Computed values

| Compound | Space group | System | Functional | Remark | Result |
|---|---|---|---|---|---|
| intermetallic Pt₂SnBi | No. 187 | (11-20) facet, film 8.5 angstroms in thickness | optB86b-vdW | - | work function φ 4.59 eV |
| intermetallic Ni₂Au₃CuSn₆ | No. 162 | (11-20) facet, film 10.7 angstroms in thickness | AM05 | doubtful | density of states within about 0.2 eV of the Fermi energy 0.557 states/eV per atom |
| intermetallic LaRhGa | No. 194 | (11-20) facet, film 8.7 angstroms in thickness | SOGGA | doubtful: it includes the strain energy of another functional's geometry | γ_surf 1.30 J/m² |
| Cu₂ZnSnS₄ (CZTS) | No. 82 | ruthenium atom occupying a zinc lattice site, on 1 of 5 sublattice sites | r²SCAN0 | - | calculated largest spacing between adjacent energy levels near the Fermi level 1.836 eV; calculated E_gap (HOMO-LUMO) 1.836 eV; total magnetic moment per cell 2 μ_B; maximum local spin moment 1.376 μ_B |
| intermetallic La₂Ir₃Ga | No. 166 | neutral antisite gallium on the iridium sublattice, 24-atom host supercell, chemical potentials taken from the elemental phases | BEEF-vdW | doubtful: it includes the strain energy of another functional's geometry | formation energy 0.70 eV |
| intermetallic Ti₂TaZn₆ | No. 191 | (10-10) facet, film 12.6 angstroms in thickness | r²SCAN+SOC | - | γ_surf 1.79 J/m² |
| intermetallic TiBi | No. 198 | - | PBEsol | - | cell volume per atom 20.9 A^3/atom |
| Ca₃Bi₃As₂PSe₃ | No. 8 | - | PBEsol | - | cell volume per atom 26.0 A^3/atom |
| ScMnAsO | No. 129 | neutral manganese vacancy defect, supercell of 32 atoms | PBEsol | - | density of states within about 0.4 eV of the Fermi energy 0.391 states/eV per atom; spin polarization ratio near the Fermi energy -14.44 %; maximum local spin moment 2.011 μ_B |
| Fe₂P (diiron phosphide) | No. 62 | (001) facet, film 12.9 angstroms in thickness | HSE06 | doubtful: it includes the strain energy of another functional's geometry | γ_surf 1.13 J/m² |
| thallium gallium sulfide TlGa₃S₄ | No. 97 | - | PBEsol | - | formation energy -0.54 eV atom⁻¹ |
| hafnium silver sulfide HfAg₃S₄ | No. 215 | neutral sulfur vacancy defect, supercell of 32 atoms | PBEsol | - | density of states within about 0.4 eV of the Fermi energy 0.518 states/eV per atom |